Simulation summary

We ran HSE06 on the Vac(As)-Ga(As) complex in GaAs (charge +2, spin 1/2, about Cs symmetry, nucleus: Ga with 1 Ga at 2.45 Å and 3 As at 2.47 to 2.50 Å, 2.45 Å from the atom with the most spin) (remark: probably depends on the cell's size; the isotropic part lacks core polarization) and found that its isotropic hyperfine parameter a(⁶⁹Ga) is -44.1 MHz and its dipolar hyperfine coupling T(⁶⁹Ga) (A∥ = A_iso + 2T) is 0.66 MHz.